Calculated properties

| Compound | System | Functional | Remark | Fermi level above the amorphous ZrO₂ VBM at which charge states 0 and -1 have equal formation energy [eV] | Trap depth below the conduction band of amorphous ZrO₂, 0/-1 transition [eV] | Fermi level above the amorphous Al₂O₃ VBM at which charge states 0 and -1 have equal formation energy [eV] | Trap depth below the conduction band of amorphous Al₂O₃, 0/-1 transition [eV] |
|---|---|---|---|---|---|---|---|
| oxygen vacancy near the a-ZrO₂/a-Al₂O₃ interface | distance to interface 1 = 0.1 Å, in a-Al₂O₃, nearest neighbors 2 × Al, 1 × Zr | HSE06 | one site in one model; the glass itself may hold the carrier; this method missed its lab check | 4.66 | 0.41 | 4.70 | 0.74 |